Computed values

When Zr2Ni2GeSi (space group P4mm) is calculated with DFT (PBEsol), the density of states within about 0.2 eV of the Fermi energy is 0.552 states/eV per atom, the Hill shear modulus is 90.17 GPa, the VRH Young's modulus is 228.7 GPa, the single-crystal elastic constant C11 is 259.7 GPa, the single-crystal elastic constant C12 is 98.33 GPa and the single-crystal elastic constant C13 is 116.8 GPa.
We ran DFT (PBEsol) on SrLaZr2O6 (space group I-42m) and found that its density of states within about 0.2 eV of the Fermi energy is 0.359 states/eV per atom.
When Au3InSb2 (space group I4/mmm) is calculated with rev-vdW-DF2, the density of states within about 0.2 eV of the Fermi energy is 0.465 states/eV per atom.
We ran HSE06 hybrid DFT on W2Ru3Ag3 (space group Amm2) and found that its density of states within about 0.2 eV of the Fermi energy is 0.378 states/eV per atom.
We ran LAK on LaAgGa2 (space group R-3m) and found that its density of states within about 0.2 eV of the Fermi energy is 0.396 states/eV per atom and its mean Fermi speed is 6.238 10⁵ m/s.
We ran HSE06 hybrid DFT on ScTiP2 (space group R-3m) (pressurized to 20 GPa) and found that its density of states within about 0.2 eV of the Fermi energy is 0.362 states/eV per atom and its mean Fermi speed is 6.153 10⁵ m/s.
When TiRh5 (space group Cmmm) (uniaxial strain ε = -1% along [001]) is calculated with HISS, the density of states within about 0.2 eV of the Fermi energy is 0.572 states/eV per atom, the strain energy per atom is 1.313 meV per atom and the axial stress under uniaxial loading (tensile positive) is -3.025 GPa.
We ran rev-vdW-DF2 on Sc2AlGa (space group P4/mmm) (at the lattice parameters of Sc2ZnGa) and found that its density of states within about 0.2 eV of the Fermi energy is 0.414 states/eV per atom and its mean Fermi speed is 3.797 10⁵ m/s.
We ran r2SCAN meta-GGA on SrCuIn3 (space group I4mm) and found that its density of states within about 0.2 eV of the Fermi energy is 0.356 states/eV per atom, its direction-averaged ωp is 5.886 eV, its intraband plasma energy for polarisation parallel to the basal plane is 5.962 eV, its bare c-axis plasma frequency ωp,c is 5.729 eV, its ρ0λ averaged over transport directions is 13.72 10⁻¹⁶ Ω m² and its product of resistivity and electron mean free path in the ab plane is 13.17 10⁻¹⁶ Ω m².
When EuCo2Ge2 (space group I4/mmm) is calculated with HSE06 hybrid DFT, the density of states within about 0.2 eV of the Fermi energy is 0.255 states/eV per atom, the spin polarization around the Fermi energy is 17.92 % and the largest on-site spin moment is 6.930 μB.
When NbSb2 (space group Immm) is calculated with DFT (PBEsol), the density of states within about 0.2 eV of the Fermi energy is 0.928 states/eV per atom.
We ran HSE12s+SOC on ZrAuZn4 (space group P6/mmm) (+1.6% biaxial strain parallel to (11-20)) and found that its density of states within about 0.2 eV of the Fermi energy is 0.377 states/eV per atom.
We ran r2SCAN meta-GGA on La2Zn2I (space group P-6m2) and found that its density of states within about 0.2 eV of the Fermi energy is 0.939 states/eV per atom, its direction-averaged ωp is 2.816 eV, its intraband plasma energy for polarisation parallel to the basal plane is 2.602 eV, its bare c-axis plasma frequency ωp,c is 3.203 eV, its ρ0λ averaged over transport directions is 17.95 10⁻¹⁶ Ω m² and its product of resistivity and electron mean free path in the ab plane is 19.13 10⁻¹⁶ Ω m².
When delafossite PtCoO2 ([1-100]–[11-20] shear strain: +4.5%) is calculated with optB88-vdW, the density of states within about 0.2 eV of the Fermi energy is 0.222 states/eV per atom, the mean Fermi speed is 5.042 10⁵ m/s, the strain energy per atom is 6.264 meV per atom and the shear stress is 4.360 GPa.
We ran SCAN on YVB4 (space group P6/mmm) and found that its density of states within about 0.2 eV of the Fermi energy is 0.202 states/eV per atom.
We ran r2SCAN meta-GGA on Nb2Cr3Mo (space group R-3m) and found that its density of states within about 0.2 eV of the Fermi energy is 1.057 states/eV per atom.